Gd3AlO6 in P-1 / r2SCAN / bulk modulus B 149 GPa
Cs2MgSnTe4 in I-42m / r2SCAN+rVV10 / bulk modulus B 19 GPa